Simulation summary

the WOF2/W(110) adsorption system was studied in detailed balance with unit sticking on rev-vdW-DF2 (remark: this method missed its lab check on binding energies), where its log10 k_des(200 °C) in s⁻¹ equals -30.9, its log10 k_des(300 °C) in s⁻¹ equals -22.4 and its log10 k_des(400 °C) in s⁻¹ equals -16.5.
Within r2SCAN+rVV10, a shorted capacitor of wurtzite Al0.67Sc0.33N (0001) between Al(111) electrodes (12 cation planes thick, ordered alloy with zigzag chains of the rarer cation, fcc Al strained to fit the film, abrupt single-domain model, at the interface that the polarization points away from) (remark: not checked against measurements; an electrode reconstructed) is found to have a density of atomic contacts across the interface between film-side N and electrode-side Al of 10.9 per nm², a smallest interatomic separation between film-side N and electrode-side Al of 1.92 Å, a mean interfacial bond length between film N and electrode Al of 1.95 Å, a density of atomic contacts across the interface between film-side Sc and electrode-side Al of 14.5 per nm², a smallest interatomic separation between film-side Sc and electrode-side Al of 2.97 Å and a mean interfacial bond length between film Sc and electrode Al of 3.24 Å.
Within r2SCAN+rVV10, an antiparallel bilayer of GaSe-type AlS on H-MoTe2 in AbA BaaB stacking (sites lettered from the bottom, anions in capitals, strained to a common lattice) (remark: not checked against measurements) is found to have a vdW gap d_vdW (atomic plane to atomic plane) of 3.455 Å, an electrostatic potential offset between vacuum plateaus (top minus bottom) of 60.0 mV, an interlayer shear mode frequency in the rigid-layer approximation of 17.5 cm^-1, a rigid-layer breathing mode frequency of 32.8 cm^-1 and a 2D electron density lost by the bottom layer to the top layer of -1.09 ×10¹² cm⁻².
Within r2SCAN on r2SCAN+rVV10 geometries, a C atom (in a molecule with no bond to the surface; bonded to O and 2 C; one of 2 alike) of intact adsorbed hexafluoroacetylacetone (enol) on α-cristobalite SiO2(101) with 4.9 single silanols per nm² (coverage 0.61 per nm²) is found to have a Bader charge on C in the ground state of 0.59 e and a spread of the C 1s initial-state shifts across like atoms (highest minus lowest) of 0.08 eV.
A Te_O center in monoclinic zirconia (charge 0, on the O site with 3 Zr at 2.05 to 2.16 Å) was studied in DFT (r2SCAN), where its net atomic charge from Bader analysis for one O atom 4.4 Å from the center of the defect equals -1.33 e and its net atomic charge from Bader analysis for one O atom 4.5 Å from the center of the defect equals -1.34 e.
The step along [001] on the (110) surface of Mo (Im-3m) (unreconstructed, one layer high, from the vicinal (750) surface with terraces 13.3 Å wide, mean over the Mo atoms with 10 neighbours within 3.25 Å) was studied in DFT-PBEsol, where its atomic shift from the bulk-truncated position perpendicular to the vicinal plane (positive toward the vacuum) equals -0.08 Å, its mean bond-length relaxation (d − d_bulk)/d_bulk equals -1.2 % and its mean energy of the filled d states (E_F set to zero) equals -2.36 eV.
Within ωB97M-V//ωB97X-D3(BJ), gaseous Co(SiCl3) (name: (trichlorosilyl)cobalt) (remark: a ground state's spin is unsure; spin-contaminated) is found to have an anion relaxation energy (E_relaxed − E_neutral geometry) of -0.08 eV.
gaseous BH2(NEtMe) was studied in PBE0-D3(BJ), where its d_B-H (central atom-ligand bond) equals 1.197 Å, its d_B-N (central atom-ligand bond) equals 1.384 Å, its intrinsic atomic orbital partial charge on the central boron equals -0.04 e and its Bader charge of the central B atom equals 1.97 e.